Simulation summary

Calculations on an extra Ca atom in amorphous Si4O5N2 (charge 0, mean over cells' lowest sites) with r2SCAN (remark: this method missed its lab check; a learned potential made the glass) yield a distance from Ca to its nearest atom of 2.28 Å. With r2SCAN, we obtain for an added calcium atom in amorphous SiOₓ at x = 1.5 (charge state q = +1, lowest-energy site per supercell, averaged over supercells) (remark: this method missed its lab check; the glass is a bond-switching model) a distance from Ca to its nearest atom of 2.37 Å. Calculations on an extra Ca atom in hydrogenated amorphous carbon (a-C:H) with 36% H (charge 0, mean over cells' lowest sites) with r2SCAN (remark: this method missed its lab check; the glass is a bond-switching model; charge or spin leaves the guest in some cells; an electronic state is unsure) yield a distance from Ca to its nearest atom of 2.25 Å. Calculations on an extra Ca atom in amorphous AlN (charge +2, mean over cells' lowest sites) with r2SCAN (remark: this method missed its lab check; a learned potential made the glass) yield a distance from Ca to its nearest atom of 2.34 Å.